Simulation summary

Calculations on rhombohedral SrHfCO (R3m, No. 160) with GGA-PBE yield a theoretical E<sub>g</sub> (direct) of 0.964 eV.